Simulation summary

[DD-PBE0 on HSE06 geometries] alpha-Al2O3, Zr substituting for Al adjacent to Mg substituting for Al (Zr_Al–Mg_Al), charge -1, spin 1/2, about C1 symmetry, nucleus: O with 2 Al at 1.78 to 1.89 Å, 1 Mg at 1.98 Å and 1 Zr at 2.15 Å, 2.15 Å from the atom with the most spin: ¹⁷O A_iso = -5.22 MHz, ¹⁷O anisotropic HFCC A_aniso (A∥ = A_iso + 2A_aniso) = -3.43 MHz, oxygen-17 quadrupole coupling constant (QCC) = 2.06 MHz, N↑ − N↓ in the atom's Voronoi cell = 0.038 electrons
[DD-PBE0 on HSE06 geometries] baddeleyite-type HfO2, Si substituting for Hf adjacent to Si substituting for Hf (Si_Hf–Si_Hf), charge -1, spin 1/2, about C1 symmetry, nucleus: O with 1 Si at 1.70 Å and 2 Hf at 2.11 to 2.15 Å, 1.7 Å from the atom with the most spin (remark: this charge is never the stable one): ¹⁷O A_iso = -29.8 MHz, ¹⁷O anisotropic HFCC A_aniso (A∥ = A_iso + 2A_aniso) = -8.23 MHz, oxygen-17 quadrupole coupling constant (QCC) = 2.40 MHz, N↑ − N↓ in the atom's Voronoi cell = 0.048 electrons
[HSE06 hybrid DFT] monoclinic ZrO2, Ba substituting for Zr (Ba_Zr), charge -1, spin 1/2, about C1 symmetry, nucleus: O with 3 Zr at 2.06 to 2.14 Å, 2.7 Å from the atom with the most spin (remark: this charge is never the stable one): ¹⁷O A_iso = -4.95 MHz, ¹⁷O anisotropic HFCC A_aniso (A∥ = A_iso + 2A_aniso) = -3.61 MHz, oxygen-17 quadrupole coupling constant (QCC) = -0.62 MHz, η = 0.47, N↑ − N↓ in the atom's Voronoi cell = 0.020 electrons, Ns↑ − Ns↓ in the atom's PAW sphere = 0.001 electrons
[PBEsol on HSE06 geometries] HfZrO4 (space group Pc), Sc on Hf's site next to Sr on Hf's site, polar orthorhombic phase, Hf and Zr in alternate (001) planes, charge 0, spin 1/2, about C1 symmetry, nucleus: O with 1 O at 2.08 Å, 2 Zr at 2.19 to 2.32 Å and 2 Hf at 2.20 to 2.25 Å, 2.08 Å from the atom with the most spin (remark: a lower, rearranged state exists): ¹⁷O A_iso = -50.9 MHz, ¹⁷O anisotropic HFCC A_aniso (A∥ = A_iso + 2A_aniso) = -53.4 MHz, oxygen-17 quadrupole coupling constant (QCC) = -4.85 MHz, N↑ − N↓ in the atom's Voronoi cell = 0.336 electrons